{"compound": "rhombohedral Li-La-Cu compound Li₂LaCu₉", "space_group": "R3̄m, #166", "system": "slab: large", "method": "DFT-r2SCAN", "remark": "+2.32 eV and +1.85 eV on other faces", "r²SCAN adsorption energy difference ΔE_H* − ΔE_S* [eV]": 1.90}